Cs2AuSbI6 [P4/mmm] by PET-MAD-S 1.6 (machine-learned potential) => formation enthalpy -1.01 eV/atom
xenotime YPO4 [I41/amd] by PBEsol (remark: doubtful: it includes the strain energy of another functional's geometry) => formation enthalpy -3.09 eV/atom
SnSb2O6 [R3] by PBE+D3(BJ) => formation enthalpy -1.24 eV/atom
ordered Mo0.5W0.5SSe [P3m1] by vdW-DF-C09 (remark: doubtful: it includes the strain energy of another functional's geometry) => formation enthalpy -0.86 eV/atom